Computed values

formula & symmetry & system & method & remark & result \\
\hline
Mg$_{2}$AsN$_{3}$ & Cmc2$_{1}$, orthorhombic & substitutional vanadium on the magnesium site & r2SCAN with HSE06 band edges & - & zero-phonon line energy E$_{ZPL}$ for capture of an electron by the defect with charge +2 2.77 eV; Franck-Condon shift d$_{FC}$ for capture of an electron by a center of charge +2 0.70 eV; average vibrational quantum for electron capture by a centre of charge +2 78 meV; lower-bound Huang-Rhys factor for capture of an electron by the defect with charge +2 9.0; classical barrier for electron capture by multiphonon emission at a center of charge +2 1.53 eV; luminescence peak if a centre of charge +2 captures an electron radiatively 2.07 eV \\
zinc-blende InAs & F$\bar{4}$3m, cubic & antisite arsenic on the indium sublattice (AsIn) & r2SCAN+rVV10 with HSE06 band edges & further charges may be stable & zero-phonon line energy E$_{ZPL}$ for capture of an electron by the defect with charge +2 0.27 eV; Franck-Condon shift d$_{FC}$ for capture of an electron by a center of charge +2 0.17 eV; average vibrational quantum for electron capture by a centre of charge +2 21 meV; lower-bound Huang-Rhys factor for capture of an electron by the defect with charge +2 8.0; classical barrier for electron capture by multiphonon emission at a center of charge +2 0.02 eV \\
CeHf$_{3}$O$_{8}$ & P1, triclinic & substitutional aluminum on the hafnium site (AlHf), site 1a: 0.48 0.51 0.95 & r2SCAN with HSE06 band edges & further charges may be stable & zero-phonon line energy E$_{ZPL}$ for capture of an electron by the defect with charge 0 2.71 eV; Franck-Condon shift d$_{FC}$ for capture of an electron by a center of charge 0 0.91 eV; average vibrational quantum for electron capture by a centre of charge 0 48 meV; lower-bound Huang-Rhys factor for capture of an electron by the defect with charge 0 18.9; classical barrier for electron capture by multiphonon emission at a center of charge 0 0.90 eV; luminescence peak if a centre of charge 0 captures an electron radiatively 1.81 eV \\
CaYCuTeSe$_{2}$ & Cmcm, orthorhombic & substitutional chromium on the copper site (CrCu) & r2SCAN+rVV10 with HSE06 band edges & further charges may be stable & zero-phonon line energy E$_{ZPL}$ for capture of an electron by the defect with charge +1 1.14 eV; Franck-Condon shift d$_{FC}$ for capture of an electron by a center of charge +1 0.26 eV; average vibrational quantum for electron capture by a centre of charge +1 20 meV; lower-bound Huang-Rhys factor for capture of an electron by the defect with charge +1 12.8; classical barrier for electron capture by multiphonon emission at a center of charge +1 0.74 eV; luminescence peak if a centre of charge +1 captures an electron radiatively 0.88 eV \\